DFT results

Experimentally, undoped MgTe (phase not stated) has a band gap of 3.6 eV. According to HSE06, an arsenic-for-tellurium substitution (As(Te)) (site 1 of 3) in magnesium telluride [R3m] (1 of 21 replaced) has a computed widest gap near the Fermi level of 2.081 eV, a computed gap between filled and empty levels of 0.869 eV, a net spin moment of the cell of 1 μB and a largest spin moment on one atom of 0.419 μB.
According to HSE06, Hg2SiS4(1 0 1) surface [I-42m] (t_film = 15.1 Å) has an electron affinity of 4.4 eV.